DFT results

* Pd2Te in I4/mmm, (001)-oriented surface, film thickness 12.3 Å: DFT-PBEsol work function Φ 4.47 eV
* SrYO in C2/m, (001)-oriented surface, film thickness 7.8 Å: DFT-HSE06 work function Φ 2.52 eV
* TaRuCu2 in I4/mmm, (100)-oriented surface, film thickness 5.4 Å: N12 work function Φ 4.22 eV
* LaTiGe in P4/nmm, (100)-oriented surface, film thickness 10.3 Å: DFT-HSE06 (remark: doubtful) work function Φ 3.08 eV
* MgZrSb2 in P-3m1, (10-10)-oriented surface, film thickness 7.1 Å: DFT (LDA) work function Φ 4.69 eV
* Ti2Fe in I4/mmm, (110)-oriented surface, film thickness 8.3 Å: DFT (LDA) work function Φ 4.15 eV
* Al, (10-11) film, about 11 Å thick, with Cu for the outermost Al: optB86b-vdW work function Φ 4.45 eV
* ScNiAlN in P4/nmm, (100)-oriented surface, film thickness 6.6 Å: DFT-r2SCAN work function Φ 3.65 eV